Rh$_4$SrSi$_3$ in P4/mmm, neutral interstitial Sr (Sr$_\text{i}$), 32-atom supercell by r2SCAN+rVV10+SOC -> average DOS within approximately ±0.4 eV of the Fermi level 0.394 states/eV per atom
ordered YTe$_{0.5}$Se$_{0.5}$(11$\bar{2}$0) surface in P6$_3$/mmc, 4.1 Å thick by hybrid DFT (HSE06) (remark: doubtful: it includes the strain energy of another functional's geometry) -> surface energy σ 0.72 J/m2
BeCs$_2$O$_2$(010) surface in C2/m, 11.7 Å thick by DFT (LDA) -> computed energy band gap 1.88 eV
Ag$_4$Rh$_3$ in I4/mmm by DFT-PBEsol -> average DOS within approximately ±0.4 eV of the Fermi level 0.932 states/eV per atom, spin polarization near the Fermi level -6.42 %, largest on-site spin moment 0.375 μ_B
Ga$_5$Al$_3$P$_4$As$_4$ in P$\bar{1}$ by HISS+SOC -> computed energy band gap 0.00 eV
AuPdMg$_3$(010) surface in Cmcm, 7.9 Å thick by DFT (LDA) -> computed energy band gap 0.00 eV
MoNa$_4$N$_2$SO in P1 by DFT-PBEsol -> average electron effective mass 1.24 m_e
Al$_9$LaCa$_2$ in R$\bar{3}$m, Hf at the Ca position (HfCa), site fraction 1/8 by DFT (r2SCAN) -> a 5.627 angstrom, c 26.48 angstrom, average distance from the impurity site to the 16 nearest atoms 3.282 angstrom, relative change in volume per atom -1.585 %